{"formula": "the reaction W(C6H6)2(g) + 3 N2H4(g) → W(s) + C6H6(g) + 6 HCN(g) + 6 H2(g)", "xc": "optB88-vdW//rev-vdW-DF2", "remark": "this method missed its lab check, putting depositions too far uphill", "ΔE_rxn (electronic) [eV]": 4.05, "Gibbs free energy change at 200 °C for gaseous reactants and products each at 1 bar [eV]": -3.87, "Gibbs free energy change at 300 °C for gaseous reactants and products each at 1 bar [eV]": -5.17, "Gibbs free energy change at 400 °C for gaseous reactants and products each at 1 bar [eV]": -6.48}
{"formula": "reaction CoCp2(g) + 10/3 SiH2Cl2(g) → CoSi2(s) + 2/3 CpH(g) + 4/3 SiHCl3(g) + 10/3 C2H2(g) + H2(g) + 8/3 HCl(g)", "xc": "RPBE//rev-vdW-DF2", "remark": "this method missed its lab check, putting depositions too far uphill", "ΔE_rxn (electronic) [eV]": 6.54, "Gibbs free energy change at 200 °C for gaseous reactants and products each at 1 bar [eV]": 3.10, "Gibbs free energy change at 300 °C for gaseous reactants and products each at 1 bar [eV]": 2.45, "Gibbs free energy change at 400 °C for gaseous reactants and products each at 1 bar [eV]": 1.79}
{"formula": "reaction 3 Hf(N(CH3)2)3Cp(g) + 4 (CH3)2NNH2(g) → Hf3N4(s) + 3 CpH(g) + 3 HN(CH3)2(g) + CH3NCH2(g) + 9/2 C2H4(g) + 9 HCN(g) + 15 H2(g)", "xc": "r2SCAN+rVV10//rev-vdW-DF2", "remark": "this method missed its lab check, putting depositions too far uphill", "ΔE_rxn (electronic) [eV]": 18.86, "Gibbs free energy change at 200 °C for gaseous reactants and products each at 1 bar [eV]": -4.58, "Gibbs free energy change at 300 °C for gaseous reactants and products each at 1 bar [eV]": -8.53, "Gibbs free energy change at 400 °C for gaseous reactants and products each at 1 bar [eV]": -12.50}
{"formula": "reaction 1/2 [Cu(Me-amd)]2(g) + Zn(C2H5)2(g) → Cu(s) + Zn(Me-amd)(C2H5)(g) + 1/2 C2H4(g) + 1/2 C2H6(g)", "case": "Me-amd: N,N'-dimethylacetamidinate", "xc": "rev-vdW-DF2", "remark": "this method missed its lab check, putting depositions too far uphill", "ΔE_rxn (electronic) [eV]": -0.80, "Gibbs free energy change at 200 °C for gaseous reactants and products each at 1 bar [eV]": -1.28, "Gibbs free energy change at 300 °C for gaseous reactants and products each at 1 bar [eV]": -1.38, "Gibbs free energy change at 400 °C for gaseous reactants and products each at 1 bar [eV]": -1.48}
{"formula": "net deposition reaction MoF₅ (g) + 13⁄2 Si₂Cl₆ (g) -> MoSi₂ (s) + 39⁄4 SiCl₄ (g) + 5⁄4 SiF₄ (g)", "xc": "r2SCAN+rVV10//rev-vdW-DF2", "remark": "this method missed its lab check, putting depositions too far uphill", "ΔE_rxn (electronic) [eV]": -8.34, "Gibbs free energy change at 200 °C for gaseous reactants and products each at 1 bar [eV]": -9.90, "Gibbs free energy change at 300 °C for gaseous reactants and products each at 1 bar [eV]": -10.18, "Gibbs free energy change at 400 °C for gaseous reactants and products each at 1 bar [eV]": -10.44}
{"formula": "reaction Ru(Me-amd)2(CO)2(g) + 1/3 O3(g) → Ru(s) + 2 CH3NC(CH3)NCH2(g) + 2 CO(g) + H2O(g)", "case": "Me-amd: N,N'-dimethylacetamidinate", "xc": "RPBE//rev-vdW-DF2", "remark": "this method missed its lab check, putting depositions too far uphill", "ΔE_rxn (electronic) [eV]": 0.91, "Gibbs free energy change at 200 °C for gaseous reactants and products each at 1 bar [eV]": -2.04, "Gibbs free energy change at 300 °C for gaseous reactants and products each at 1 bar [eV]": -2.60, "Gibbs free energy change at 400 °C for gaseous reactants and products each at 1 bar [eV]": -3.15}
{"formula": "overall reaction TiI₄ (g) + 2SiHCl₃ (g) + 4H₂ (g) → TiSi₂ (s) + 6HCl (g) + 4HI (g)", "xc": "r2SCAN+rVV10//rev-vdW-DF2", "remark": "this method missed its lab check, putting depositions too far uphill", "ΔE_rxn (electronic) [eV]": 7.81, "Gibbs free energy change at 200 °C for gaseous reactants and products each at 1 bar [eV]": 5.67, "Gibbs free energy change at 300 °C for gaseous reactants and products each at 1 bar [eV]": 5.25, "Gibbs free energy change at 400 °C for gaseous reactants and products each at 1 bar [eV]": 4.84}
{"formula": "reaction 2 Ta(CH3)3Cl2(g) + 13/4 [AlH(CH3)2]2(g) → Ta2Al(s) + 3/2 Al(CH3)3(g) + 4 Al(CH3)2Cl(g) + 13/2 CH4(g)", "xc": "RPBE//rev-vdW-DF2", "remark": "this method missed its lab check, putting depositions too far uphill", "ΔE_rxn (electronic) [eV]": -6.10, "Gibbs free energy change at 200 °C for gaseous reactants and products each at 1 bar [eV]": -9.95, "Gibbs free energy change at 300 °C for gaseous reactants and products each at 1 bar [eV]": -10.80, "Gibbs free energy change at 400 °C for gaseous reactants and products each at 1 bar [eV]": -11.62}
{"formula": "reaction Co(iPr-amd)2(g) + 9/10 (CH3)3CNH2(g) → Co(s) + 9/10 CH3C(CH2)NH2(g) + 39/10 CH3CH2CH3(g) + 6/5 CHCNH2(g) + 14/5 HCN(g)", "case": "iPr-amd: N,N'-diisopropylacetamidinate", "xc": "r2SCAN+rVV10//rev-vdW-DF2", "remark": "this method missed its lab check, putting depositions too far uphill", "ΔE_rxn (electronic) [eV]": 6.70, "Gibbs free energy change at 200 °C for gaseous reactants and products each at 1 bar [eV]": 0.45, "Gibbs free energy change at 300 °C for gaseous reactants and products each at 1 bar [eV]": -0.73, "Gibbs free energy change at 400 °C for gaseous reactants and products each at 1 bar [eV]": -1.89}
{"formula": "the reaction MoH2Cp2(g) + 1/3 NH3(g) → Mo(s) + 1/4 CH2CHCCH(g) + 3 CH3CCH(g) + 1/6 N2(g)", "xc": "RPBE//rev-vdW-DF2", "remark": "this method missed its lab check, putting depositions too far uphill", "ΔE_rxn (electronic) [eV]": 3.83, "Gibbs free energy change at 200 °C for gaseous reactants and products each at 1 bar [eV]": 1.66, "Gibbs free energy change at 300 °C for gaseous reactants and products each at 1 bar [eV]": 1.22, "Gibbs free energy change at 400 °C for gaseous reactants and products each at 1 bar [eV]": 0.79}
{"formula": "reaction 27 HfSi(s) + Hf(CH3O)(MeCp)2(CH3)(g) → 27/2 HfSi2(s) + 1/2 HfO2(s) + 14 HfC(s) + 10 H2(g)", "xc": "r2SCAN+rVV10//rev-vdW-DF2", "remark": "this method missed its lab check, putting depositions too far uphill", "ΔE_rxn (electronic) [eV]": -7.45, "Gibbs free energy change at 200 °C for gaseous reactants and products each at 1 bar [eV]": -14.75, "Gibbs free energy change at 300 °C for gaseous reactants and products each at 1 bar [eV]": -15.72, "Gibbs free energy change at 400 °C for gaseous reactants and products each at 1 bar [eV]": -16.74}
{"formula": "reaction 5 MoO₂Cl₂(g) + 11 Si₂Cl₆(g) + 10 H₂(g) -> Mo₅Si₃(s) + 19 SiCl₄(g) + 10 H₂O(g), per formula unit of Mo₅Si₃", "xc": "RPBE//rev-vdW-DF2", "remark": "this method missed its lab check, putting depositions too far uphill", "ΔE_rxn (electronic) [eV]": -7.48, "Gibbs free energy change at 200 °C for gaseous reactants and products each at 1 bar [eV]": -7.34, "Gibbs free energy change at 300 °C for gaseous reactants and products each at 1 bar [eV]": -7.60, "Gibbs free energy change at 400 °C for gaseous reactants and products each at 1 bar [eV]": -7.81}
{"formula": "reaction Ni(Me-amd)2(g) → Ni(s) + 1/2 C2H4(g) + 4 HCN(g) + 3 CH4(g)", "case": "Me-amd: N,N'-dimethylacetamidinate", "xc": "rev-vdW-DF2", "remark": "this method missed its lab check, putting depositions too far uphill", "ΔE_rxn (electronic) [eV]": 3.58, "Gibbs free energy change at 200 °C for gaseous reactants and products each at 1 bar [eV]": -1.58, "Gibbs free energy change at 300 °C for gaseous reactants and products each at 1 bar [eV]": -2.53, "Gibbs free energy change at 400 °C for gaseous reactants and products each at 1 bar [eV]": -3.48}
{"formula": "reaction 3 Ni(tmeda)Cl2(g) + 7 AlI3(g) → Ni3Al(s) + 6 AlClI2(g) + 3 tmeda(g) + 9/2 I2(g)", "case": "tmeda: tetramethylethylenediamine", "xc": "r2SCAN+rVV10//rev-vdW-DF2", "remark": "this method missed its lab check, putting depositions too far uphill", "ΔE_rxn (electronic) [eV]": 5.33, "Gibbs free energy change at 200 °C for gaseous reactants and products each at 1 bar [eV]": 2.08, "Gibbs free energy change at 300 °C for gaseous reactants and products each at 1 bar [eV]": 1.49, "Gibbs free energy change at 400 °C for gaseous reactants and products each at 1 bar [eV]": 0.89}
{"formula": "reaction 3 HfSi(s) + SiH3CH3(g) → 2 HfSi2(s) + HfC(s) + 3 H2(g)", "xc": "RPBE//rev-vdW-DF2", "remark": "not checked against measurements", "ΔE_rxn (electronic) [eV]": 0.70, "Gibbs free energy change at 200 °C for gaseous reactants and products each at 1 bar [eV]": -0.60, "Gibbs free energy change at 300 °C for gaseous reactants and products each at 1 bar [eV]": -0.80, "Gibbs free energy change at 400 °C for gaseous reactants and products each at 1 bar [eV]": -1.00}
{"formula": "reaction Ni(CH2CHCH2)Cp(g) + 5/2 SiH2Cl2(g) → NiSi2(s) + CpH(g) + 1/2 SiCl2(g) + 3/2 C2H2(g) + H2(g) + 4 HCl(g)", "xc": "r2SCAN+rVV10//rev-vdW-DF2", "remark": "this method missed its lab check, putting depositions too far uphill", "ΔE_rxn (electronic) [eV]": 5.99, "Gibbs free energy change at 200 °C for gaseous reactants and products each at 1 bar [eV]": 2.78, "Gibbs free energy change at 300 °C for gaseous reactants and products each at 1 bar [eV]": 2.18, "Gibbs free energy change at 400 °C for gaseous reactants and products each at 1 bar [eV]": 1.58}
{"formula": "reaction RuCp2(g) + [AlH(CH3)2]3(g) → RuAl(s) + 2 Al(CH3)3(g) + 2 CpH(g) + 1/2 H2(g)", "xc": "optB88-vdW//rev-vdW-DF2", "remark": "this method missed its lab check, putting depositions too far uphill", "ΔE_rxn (electronic) [eV]": 0.20}
{"formula": "the reaction ZrF4(g) + 7/2 [AlI3]2(g) + 21/2 H2(g) → ZrAl3(s) + 4 AlF(g) + 21 HI(g)", "xc": "RPBE//rev-vdW-DF2", "remark": "this method missed its lab check, putting depositions too far uphill", "ΔE_rxn (electronic) [eV]": 25.74, "Gibbs free energy change at 200 °C for gaseous reactants and products each at 1 bar [eV]": 17.64, "Gibbs free energy change at 300 °C for gaseous reactants and products each at 1 bar [eV]": 16.14, "Gibbs free energy change at 400 °C for gaseous reactants and products each at 1 bar [eV]": 14.66}
{"formula": "reaction 2 Mo((CH3)3CN)2(N(CH3)2)2(g) + 12 (CH3)3CNH2(g) → Mo2N(s) + 24 CH3CH2CH3(g) + 19/2 N2(g)", "xc": "optB88-vdW//rev-vdW-DF2", "remark": "this method missed its lab check, putting depositions too far uphill", "ΔE_rxn (electronic) [eV]": -5.04, "Gibbs free energy change at 200 °C for gaseous reactants and products each at 1 bar [eV]": -20.97, "Gibbs free energy change at 300 °C for gaseous reactants and products each at 1 bar [eV]": -23.95, "Gibbs free energy change at 400 °C for gaseous reactants and products each at 1 bar [eV]": -26.88}
{"formula": "reaction NbCp(CO)4(g) + 4 SiH3Cl(g) → NbSi2(s) + 2 SiH2Cl2(g) + 5/3 CH3CCH(g) + 4 CO(g) + 19/6 H2(g)", "xc": "optB88-vdW//rev-vdW-DF2", "remark": "this method missed its lab check, putting depositions too far uphill", "ΔE_rxn (electronic) [eV]": 4.25, "Gibbs free energy change at 200 °C for gaseous reactants and products each at 1 bar [eV]": 0.15, "Gibbs free energy change at 300 °C for gaseous reactants and products each at 1 bar [eV]": -0.64, "Gibbs free energy change at 400 °C for gaseous reactants and products each at 1 bar [eV]": -1.43}
{"formula": "reaction ScCp2Cl(g) + 5/2 SiH3N(CH3)2(g) → ScSi(s) + 25/4 C2H4(g) + SiH3Cl(g) + 5/2 HCN(g) + 1/2 SiH4(g)", "xc": "optB88-vdW//rev-vdW-DF2", "remark": "this method missed its lab check, putting depositions too far uphill", "ΔE_rxn (electronic) [eV]": 8.18, "Gibbs free energy change at 200 °C for gaseous reactants and products each at 1 bar [eV]": 2.71, "Gibbs free energy change at 300 °C for gaseous reactants and products each at 1 bar [eV]": 1.66, "Gibbs free energy change at 400 °C for gaseous reactants and products each at 1 bar [eV]": 0.63}
{"formula": "overall reaction 5 TiF₄(g) + 32 SiHCl₃(g) → Ti₅Si₃(s) + 9 SiCl₄(g) + 20 SiCl₃F(g) + 16 H₂(g)", "xc": "RPBE//rev-vdW-DF2", "remark": "this method missed its lab check, putting depositions too far uphill", "ΔE_rxn (electronic) [eV]": 1.85, "Gibbs free energy change at 200 °C for gaseous reactants and products each at 1 bar [eV]": -0.85, "Gibbs free energy change at 300 °C for gaseous reactants and products each at 1 bar [eV]": -1.29, "Gibbs free energy change at 400 °C for gaseous reactants and products each at 1 bar [eV]": -1.77}
{"formula": "reaction Ni(CH2CHCH2)2(g) → Ni(s) + 7/2 C(s) + 5/2 CH4(g)", "xc": "optB88-vdW//rev-vdW-DF2", "remark": "this method missed its lab check, putting depositions too far uphill", "ΔE_rxn (electronic) [eV]": -3.89, "Gibbs free energy change at 200 °C for gaseous reactants and products each at 1 bar [eV]": -4.66, "Gibbs free energy change at 300 °C for gaseous reactants and products each at 1 bar [eV]": -4.80, "Gibbs free energy change at 400 °C for gaseous reactants and products each at 1 bar [eV]": -4.94}
{"formula": "reaction 3 Pt(s) + Zn(C2H5)2(g) → Pt3Zn(s) + 3/2 C(s) + 5/2 CH4(g)", "xc": "rev-vdW-DF2", "remark": "this method missed its lab check, putting depositions too far uphill", "ΔE_rxn (electronic) [eV]": -3.53, "Gibbs free energy change at 200 °C for gaseous reactants and products each at 1 bar [eV]": -4.30, "Gibbs free energy change at 300 °C for gaseous reactants and products each at 1 bar [eV]": -4.43, "Gibbs free energy change at 400 °C for gaseous reactants and products each at 1 bar [eV]": -4.57}
{"formula": "reaction RhCp(CO)2(g) + 29/6 O3(g) → Rh(s) + 7 CO2(g) + 5/2 H2O(g)", "xc": "r2SCAN+rVV10//rev-vdW-DF2", "remark": "this method missed its lab check, putting depositions too far uphill", "ΔE_rxn (electronic) [eV]": -39.91, "Gibbs free energy change at 200 °C for gaseous reactants and products each at 1 bar [eV]": -41.81, "Gibbs free energy change at 300 °C for gaseous reactants and products each at 1 bar [eV]": -42.27, "Gibbs free energy change at 400 °C for gaseous reactants and products each at 1 bar [eV]": -42.71}
{"formula": "the reaction 3 Ni(s) + SiH(CH3)3(g) → Ni3Si(s) + 1/2 C(s) + 5/2 CH4(g)", "xc": "r2SCAN+rVV10//rev-vdW-DF2", "remark": "not checked against measurements", "ΔE_rxn (electronic) [eV]": -2.11, "Gibbs free energy change at 200 °C for gaseous reactants and products each at 1 bar [eV]": -2.86, "Gibbs free energy change at 300 °C for gaseous reactants and products each at 1 bar [eV]": -3.02, "Gibbs free energy change at 400 °C for gaseous reactants and products each at 1 bar [eV]": -3.17}